DFT results

HSE06 ΔSCF on r2SCAN+rVV10 geometries predicts that a surface Mg atom (bonded to 5 O, and to S of the adsorbate; 0.1 Å above the adsorbate-free surface's top heavy atom) beside reacted H2S (split into SH (on Mg) and H (on O)) on bare MgO(100) surface (surface concentration Γ = 0.71 nm⁻²) (remark: its lab check passed, but had no case like this; other products may be lower) has a ΔE_B(Mg 2p3/2) relative to the substrate line of 0.58 eV.